First-principles data

PtNiMo$_{2}$Ti$_{8}$ (I4/mmm, no. 139)
functional: EAM (force field)
remark: doubtful: the cell and its end members may not have kept one structure
mixing energy relative to Ti$_{4}$MoNi and Ti$_{4}$MoPt in the P4/mmm structure: 2.703 meV atom⁻¹

SnCdCs$_{2}$Br$_{6}$ (Fm$\bar{3}$m, no. 225)
functional: PET-OMat-S (machine-learned potential)
remark: without LO-TO splitting
highest-frequency Γ mode without LO–TO splitting: 156 cm-1